First-principles data

trigonal scandium indium aluminum nitride ScIn$_2$AlN$_4$ (#156), point defect Zn$_\text{Al}$, 1-in-4 replacement
functional: DFT-PBEsol
remark: doubtful: the moment doesn't fit the electron count, so bands are partly filled on this k-mesh
net spin magnetisation per cell: 0.749 Bohr magnetons
max. atomic spin moment m$_s$: 0.101 Bohr magnetons

trigonal Pt-Ag compound PtAg (#164)
functional: r2SCAN+SOC
density of states N(E) averaged over approximately E$_F$ ± 0.2 eV: 0.547 states/eV per atom
mean Fermi speed: 6.026 10⁵ m/s

orthorhombic In$_6$P$_5$As (#25), point defect Ru$_\text{In}$ (site 4 of 4), 1-in-12 replacement
functional: AM05
remark: doubtful: it includes the strain energy of another functional's geometry
energy of substitution: 1.93 eV

theta-Al$_2$Cu, point defect Zr$_\text{Al}$, 3.12% Zr doping
functional: DFT-HSE06
density of states N(E) averaged over approximately E$_F$ ± 0.4 eV: 0.232 states/eV per atom

hexagonal Y$_6$Cu$_6$TeSe$_2$ (#189)
functional: DFT-r2SCAN
mean atomic volume: 22.0 Å^3/atom

Nb5Si4 (P63/mcm), Pb substituting for Si (8-fold site), 1 in 16
functional: SG4
density of states N(E) averaged over approximately E$_F$ ± 0.4 eV: 0.585 states/eV per atom

monoclinic GaAlBAs$_3$ (#6), point defect Se$_\text{As}$ (site 6 of 6), 1-in-24 replacement
functional: PET-OMat-S (machine-learned potential)
energy of substitution: 0.37 eV

orthorhombic Ti-Mo compound TiMo (#59), (100) face, film thickness 6.6 Å
functional: HISS
theoretical electronic band gap: 0.00 eV

trigonal ordered Ta$_{0.5}$Nb$_{0.5}$C (#157), point defect Ta$_\text{i}^{×}$, simulation box of 36 atoms
functional: DFT-r2SCAN
largest atomic shift in the host crystal: 1.394 Å

CoPtNi2Al4 (P4mm), (110) surface, 4.1 Å film
functional: PBEsol+DMFT
maximum PM-phase persistent d-shell moment: 1.214 Bohr magnetons
largest instantaneous d-electron local moment: 1.655 Bohr magnetons
effective mass enhancement: 2.643

NiAs-type AlP (#194)
functional: r2SCAN+SOC
density of states N(E) averaged over approximately E$_F$ ± 0.4 eV: 0.151 states/eV per atom

tetragonal Fe-Pt-Ni compound FePtNi$_2$ (#139), point defect V$_\text{Pt}^{×}$, simulation box of 32 atoms
functional: DFT-PBEsol
density of states N(E) averaged over approximately E$_F$ ± 0.4 eV: 0.971 states/eV per atom
spin polarisation in the vicinity of the Fermi level: -44.90 %
net spin magnetisation per cell: 36.18 Bohr magnetons
max. atomic spin moment m$_s$: 3.019 Bohr magnetons

monoclinic strontium silver vanadium oxide SrAgVO$_4$ (#11), point defect Ti$_\text{V}$, 1-in-4 replacement
functional: AM05
remark: doubtful: it includes the strain energy of another functional's geometry
energy of substitution: 0.51 eV

Au3CuIn (P21/c), (001) surface, 16.6 Å film
functional: DFT-r2SCAN
average nearest-neighbor distance: 2.673 Å
vertical distance between the film's topmost and bottommost nuclei: 15.62 Å
shortest interatomic distance d$_{min}$: 2.569 Å

YHfN2 (R-3m), (11-20) surface, 8.2 Å film
functional: DFT-r2SCAN
average nearest-neighbor distance: 2.203 Å
vertical distance between the film's topmost and bottommost nuclei: 6.886 Å
shortest interatomic distance d$_{min}$: 2.112 Å

RbSbS2 (P-1), Pb substituting for Sb (site 2 of 2), 12.5% Pb
functional: DFT-HSE06
theoretical largest eigenvalue gap in the neighborhood of the Fermi level: 1.426 eV
theoretical electronic gap between occupied and empty levels: 1.046 eV
net spin magnetisation per cell: 1 Bohr magnetons
max. atomic spin moment m$_s$: 0.212 Bohr magnetons